First-principles data

Task: estimate the DFT (r2SCAN) result for Sr2TaN3 [No. 15].
Answer: Bader partial charge averaged over Sr sites 1.50 e, Bader partial charge averaged over Ta sites 2.31 e and Bader partial charge averaged over N sites -1.77 e